## β-Ga2O3/β-(AlxGa1−x)2O3 (x = 0.375) heterojunction on a (001) β-Ga2O3 substrate
a dielectric-dependent hybrid with spin–orbit coupling results
remark: this method failed a lab check: barrier for holes
band offset VBM(β-Ga2O3) − VBM(β-Al0.75Ga1.25O3): 0.0398 eV

## GaN/In0.125Al0.8125Ga0.0625N heterojunction on a (0001) GaN substrate
HSE06 with spin–orbit coupling results
remark: this method failed a lab check: barrier for holes
band offset VBM(GaN) − VBM(In0.125Al0.8125Ga0.0625N): 0.434 eV

## InxGa1−xN (x = 0.125)/AlxGa1−xN (x = 0.625) heterojunction on a (0001) GaN substrate
HSE06 with spin–orbit coupling results
remark: this method failed a lab check: barrier for holes
band offset VBM(In0.125Ga0.875N) − VBM(Al0.625Ga0.375N): 0.507 eV

## Al0.6875Ga0.3125N/AlN on Al0.375Ga0.625N(10−10)
HSE06 with spin–orbit coupling results
remark: this method failed a lab check: barrier for holes
band offset VBM(Al0.6875Ga0.3125N) − VBM(AlN): 0.363 eV